First-principles data

| Compound | Symmetry | Method | Volume [Å³/atom] |
|---|---|---|---|
| TiWRe | Cmcm | r2SCAN | 15.4 |
| ordered PuBr$_{1.5}$Cl$_{0.5}$ | C2/m | r2SCAN+rVV10 | 31.7 |